First-principles data

A S atom occupying a Cl lattice site (S_Cl) in a sheet of Cl2 O2 W1 (dopant: S, 12.5%) was studied in HISS (remark: doubtful), where its calculated widest gap near the Fermi level equals 1.756 eV.
Within sX-LDA, a neutral Sn antisite on the Te site (Sn_Te) (7-fold site) in cesium barium tin telluride (Cs₂BaSn₂Te₄) (C2/m) (calculated in a cell of 27 atoms) is found to have a calculated widest gap near the Fermi level of 0.531 eV, a calculated gap between filled and empty levels of 0.531 eV, a net spin moment of the cell of 2 μB and a largest spin moment on one atom of 0.703 μB.